Formula, Case, Theory, Remark, Total electron impact ionisation cross-section at 10 eV [Å²], Total electron impact ionisation cross-section at 12 eV [Å²], Total electron impact ionisation cross-section at 15 eV [Å²], Total electron impact ionisation cross-section at 20 eV [Å²], Total electron impact ionisation cross-section at 30 eV [Å²], Total electron impact ionisation cross-section at 50 eV [Å²]
gaseous Hf(OMe)4, name: tetramethoxohafnium, binary-encounter-Bethe (BEB) theory on G0W0 levels//ωB97X-D3(BJ), not checked against measurements, 0.00260, 1.03, 3.08, 8.24, 15.7, 22.3